crystal  symmetry  theory  ρ_calc [g/cc]  mean nearest-neighbor separation [Å]  lattice parameter along the a axis [Å]  cell length c [Å]  mean distance between the copper site and the 12 closest atoms [Å]
tetragonal CuAl3  I4/mmm, #139  PBEsol  4.064  2.749  3.888  7.810  2.753